DFT (LDA) run on ZrNiGe [Pnma], (001) facet, slab thickness = 14.6 Å finished: density of states within about 0.2 eV of the Fermi level = 0.597 states/eV per atom
DFT-HSE06 run on Y2HfN3 [P-3m1], (10-10) surface, 8.6 Å film finished: density of states within about 0.2 eV of the Fermi level = 0.255 states/eV per atom
DFT (LDA) run on Sc5In2Al [I4/mmm], (100) facet, slab thickness = 11.1 Å finished: density of states within about 0.2 eV of the Fermi level = 1.451 states/eV per atom
LDA (VWN) run on LuHCl [R-3m], free-standing 2D crystal, 3-layer slab finished: density of states within about 0.2 eV of the Fermi level = 0.145 states/eV per atom
DFT-r2SCAN run on Mg2Sc2Pt3 [R-3m], (10-11) facet, slab thickness = 11.6 Å finished: density of states within about 0.2 eV of the Fermi level = 0.494 states/eV per atom
DFT (LDA) run on Ba2CuZn [Amm2], (010) facet, slab thickness = 14.0 Å finished: density of states within about 0.2 eV of the Fermi level = 0.664 states/eV per atom
DFT-PBEsol run on hexagonal close-packed aluminium, (10-11) facet, slab thickness = 15.3 Å finished: density of states within about 0.2 eV of the Fermi level = 0.407 states/eV per atom
DFT-HSE06 run on Mg3RhCu2 [P-3m1], (10-10) facet, slab thickness = 15.2 Å finished: density of states within about 0.2 eV of the Fermi level = 0.323 states/eV per atom
HISS run on Zr3In, (0001) film, about 10 Å thick, with Pb for the outermost In finished: density of states within about 0.2 eV of the Fermi level = 0.997 states/eV per atom
DFT-PBEsol run on La3Ag2Al4, (001) film, about 8 Å thick (on the ordered crystal's own axes), with Zn for the outermost Al finished: density of states within about 0.2 eV of the Fermi level = 0.836 states/eV per atom
MGGAC run on SrIrZn2 [P6_3/mmc] finished: density of states within about 0.2 eV of the Fermi level = 0.513 states/eV per atom
HISS run on Mg2RhSi [P6_3/mmc], (10-10) facet, slab thickness = 7.2 Å finished: density of states within about 0.2 eV of the Fermi level = 0.400 states/eV per atom